According to PET-OMat-S (machine-learned potential), the neutral v_{C} defect in HfZrCN [P3m1, No. 156] (36-atom cell, from the pure elements) has a formation enthalpy of 1.02 eV. At the DFT-PBEsol level, the neutral H_{i} defect in fcc platinum (27-atom cell, from the pure elements) shows a formation enthalpy of 0.46 eV. According to DFT-PBE, the neutral v_{Te} defect (3-fold site) in a sheet of GeBi2Te4 (28-atom cell, from the pure elements) has a formation enthalpy of 1.38 eV. At the r2SCAN+D3(BJ) level, the neutral S_{Se} defect in NbMoS2Se2 [P-6m2, No. 187] (24-atom cell, from the pure elements) shows a formation enthalpy of -0.45 eV. At the DFT-PBEsol level, the neutral P_{Sb} defect in ordered InP0.5Sb0.5 [P3m1, No. 156] (36-atom cell, from the pure elements) shows a formation enthalpy of -0.37 eV. According to SCAN, the neutral v_{Li} defect in ordered Na0.5Li0.5Cl0.5Br0.5 [R3m, No. 160] (28-atom cell, from the pure elements) (remark: doubtful: it includes the strain energy of another functional's geometry) has a formation enthalpy of 4.61 eV. According to PET-MAD-S 1.6 (machine-learned potential), the neutral Se_{W} defect (site 2 of 2) in ordered W0.75Mo0.25Se2 [P-6m2, No. 187] (36-atom cell, from the pure elements) (remark: doubtful: it includes the strain energy of another functional's geometry) has a formation enthalpy of 4.84 eV. According to SevenNet-l3i5 (machine-learned potential), the neutral v_{W} defect in WTaS4 [P-6m2, No. 187] (24-atom cell, from the pure elements) (remark: doubtful: it includes the strain energy of another functional's geometry) has a formation enthalpy of 4.26 eV. At the DFT (LDA) level, the neutral v_{Te} defect (site 2 of 4) in BiSbSeTe2 [Cm, No. 8] (30-atom cell, from the pure elements) shows a formation enthalpy of 1.61 eV. At the DFT-PBEsol level, a neutral Ta-on-Ni antisite in Ta3Ni2Si [Fd-3m] (24-atom cell, from the pure elements) shows a formation enthalpy of 1.94 eV. At the DFT-r2SCAN level, the neutral v_{Zr} defect (8-fold site) in Zr3GeO8 [I-42m, No. 121] (24-atom cell, from the pure elements) (remark: doubtful: it includes the strain energy of another functional's geometry) shows a formation enthalpy of 18.23 eV. At the DFT (LDA) level, the neutral Se_{i} defect in ordered W0.25Mo0.75S0.5Se1.5 [P3m1, No. 156] (36-atom cell, from the pure elements) (remark: doubtful: it includes the strain energy of another functional's geometry) shows a formation enthalpy of 2.60 eV. According to DFT-r2SCAN, the neutral N_{i} defect in PtAu [R-3m, No. 166] (32-atom cell, Au-rich) has a formation enthalpy of 2.10 eV. At the PET-OMat-S (machine-learned potential) level, the neutral v_{Sb} defect (site 2 of 2) in ordered GaAs0.6Sb0.4 [Cm, No. 8] (30-atom cell, from the pure elements) shows a formation enthalpy of 2.39 eV. According to PET-OMAD-S (machine-learned potential), the neutral In_{i} defect in ordered InP0.25As0.75 [Cmm2, No. 35] (32-atom cell, from the pure elements) has a formation enthalpy of 2.17 eV. At the PET-OMat-S (machine-learned potential) level, a neutral As-on-Al antisite (next to 3 As and 1 P) in Al5PAs4 [I-4] (30-atom cell, from the pure elements) shows a formation enthalpy of 2.21 eV. According to MACE-MPA-0 (machine-learned potential), the neutral Li_{i} defect in Y2O3 (yttria) [R-3c, No. 167] (30-atom cell, Y-rich) has a formation enthalpy of 0.58 eV. According to PET-OMAD-S (machine-learned potential), the neutral v_{Nb} defect in NbWS3Se [P3m1, No. 156] (24-atom cell, from the pure elements) (remark: doubtful: it includes the strain energy of another functional's geometry) has a formation enthalpy of 5.92 eV. According to DFT-PBEsol, the neutral v_{O} defect (site 4 of 4) in ordered NaGa0.5Al0.5O2 [Pc, No. 7] (32-atom cell, from the pure elements) has a formation enthalpy of 4.36 eV. At the DFT-PBEsol level, the neutral Se_{Si} defect in CuAlSiSe4 [I-4, No. 82] (35-atom cell, from the pure elements) (remark: doubtful: it includes the strain energy of another functional's geometry) shows a formation enthalpy of 2.37 eV. According to DFT-PBE, the neutral v_{W} defect in IrWO5 [Amm2, No. 38] (28-atom cell, from the pure elements) (remark: doubtful) has a formation enthalpy of 8.54 eV. At the DFT-r2SCAN level, the neutral v_{Zr} defect (site 1 of 4) in HfZr4C2N3 [Cm, No. 8] (30-atom cell, from the pure elements) (remark: doubtful: it includes the strain energy of another functional's geometry) shows a formation enthalpy of 5.16 eV. According to DFT-PBEsol, the neutral v_{Te} defect in TeSe2 [P43212, No. 96] (24-atom cell, Se-rich) (remark: doubtful: it includes the strain energy of another functional's geometry) has a formation enthalpy of 1.14 eV. According to revPBE, a neutral W vacancy (site 1 of 2) in a sheet of W2MoS6 (27-atom cell, from the pure elements) (remark: doubtful: it includes the strain energy of another functional's geometry) has a formation enthalpy of 6.65 eV.